monoclinic Nb1 O5 Ta1 (Pm, no. 6), +2% uniaxial strain along [001], other dimensions held | PET-OMat-S (machine-learned potential) | energy relative to the unstrained cell 5.523 meV/atom | uniaxial stress, positive in tension 5.973 GPa
cementite-type Pd3P, -0.8% uniaxial strain along [010] | PET-OMAD-S (machine-learned potential) | energy relative to the unstrained cell 0.435 meV/atom | uniaxial stress, positive in tension -1.252 GPa